With DFT (PBE), we obtain for rhombohedral Zr5C2N3 (space group #166) an electronic density of states near the Fermi level (within about 0.2 eV) of 0.249 states/eV per atom.
Calculations on RuCoNiSi6 (space group P3m1) (at 10 GPa) with DFT (PBEsol) yield an electronic density of states near the Fermi level (within about 0.2 eV) of 0.333 states/eV per atom.